## (001) CoF2 surface (space group Pbcn)
r2SCAN+rVV10 results
surface energy σ: 0.82 J/m2